{"formula": "PbThMo10Re2Se6S10", "sg": "P-1", "case": "element: Th", "xc": "r2SCAN, harmonic", "square root of the one-axis MSD of thorium atoms at 298 K calculated with the r²SCAN functional [angstrom]": 0.141}
{"formula": "TiRuTe (titanium ruthenium telluride)", "sg": "F-43m", "xc": "a fit to the RPA's screening (on r2SCAN's bands)", "range-separation parameter μ [Å⁻¹]": 1.43}
{"formula": "BeGe4O9", "sg": "Pm", "xc": "HSE06", "calculated smallest direct gap [eV]": 4.18, "calculated Eg (with SOC) [eV]": 4.18, "density [g/cm3]": 5.73, "ΔE vs. competing phases [meV atom⁻¹]": 26}
{"formula": "CsPbSb", "sg": "P63mc", "xc": "r2SCAN+rVV10", "shear elastic modulus [GPa]": 12, "Young's modulus (Y) [GPa]": 29}